Simulation summary

GeO2 on Ge(001), Ge atom (bonded to 3 O at 1.75 to 1.78 Å and 1 Ge at 2.62 Å; 1.5 Å from the defect's centre; 2.3 Å into the amorphous GeO2 from the interface) at an O vacancy (charge 0; 2.6 Å into the amorphous GeO2 from the interface) in a stack; HSE06 (remark: one small model of the interface); Ge IAO charge (ground state): 1.25 e